Simulation summary

Q: What does r2SCAN+U give for AgCoF3 in R-3c?
A: The formation energy from the elements is -1.89 eV per atom.

Q: What does r2SCAN0 give for SrBeF4 in I41/amd?
A: The formation energy from the elements is -3.99 eV per atom.

Q: What does r2SCAN give for As1 Na2 Rh1 in Cmcm, orthorhombic (NSP calculation)?
A: The formation energy from the elements is -0.30 eV per atom.

Task: estimate the rev-vdW-DF2 result for Br1 Cl1 Hg1 in Pnma, orthorhombic.
Answer: formation energy from the elements -0.57 eV per atom

Task: estimate the r2SCAN result for C1 N1 V2 in P63/mmc, hexagonal.
Answer: formation energy from the elements -0.83 eV per atom

Q: What does r2SCAN+rVV10 give for Be1 Mn1 Se2 in I-42d, tetragonal?
A: The formation energy from the elements is -0.90 eV per atom.

Task: estimate the r2SCAN result for In1 Ni1 O6 Sr3 in R-3c, rhombohedral.
Answer: formation energy from the elements -2.36 eV per atom

Task: estimate the r2SCAN result for KSrSb in P4/nmm.
Answer: formation energy from the elements -0.94 eV per atom

Task: estimate the HSE06 result for F6 Ti1 V1 in P312, trigonal.
Answer: formation energy from the elements -3.46 eV per atom

Q: What does r2SCAN+rVV10 give for RbMn4AsTe3 in Cmcm?
A: The formation energy from the elements is -0.66 eV per atom.

Task: estimate the r2SCAN+rVV10 result for Cl1 F5 N1 Re1 in P21/m, monoclinic.
Answer: formation energy from the elements -1.73 eV per atom

Task: estimate the r2SCAN result for Mo2 N2 Nb1 in P63/mmc, hexagonal (NSP calculation).
Answer: formation energy from the elements -0.72 eV per atom

Task: estimate the r2SCAN+U result for Ba1 Fe1 O3 in C2/m, monoclinic.
Answer: formation energy from the elements -2.12 eV per atom

Q: What does r2SCAN+U give for Ca1 Co4 Cu3 O12 in Im-3, cubic?
A: The formation energy from the elements is -1.21 eV per atom.

Q: What does r2SCAN give for H2 Li1 Mn1 in P4/mmm, tetragonal?
A: The formation energy from the elements is -0.13 eV per atom.

Task: estimate the PBE result for Cr1 O4 Ti1 in P2/c, monoclinic.
Answer: formation energy from the elements -2.40 eV per atom